Q: What does DFT-r2SCAN give for Nb2TlC (R-3m)?
A: The energy of formation is -0.35 eV/atom.

Q: What does vdW-DF3-opt2 give for ScSCl (Pmmn)?
A: The energy of formation is -2.18 eV/atom.

Q: What does DFT-r2SCAN give for RbCa6Nb16O32 (P2)?
A: The energy of formation is -2.83 eV/atom.

Task: estimate the DFT-r2SCAN result for Ni3GeSi5 (P-3m1).
Answer: energy of formation -0.30 eV/atom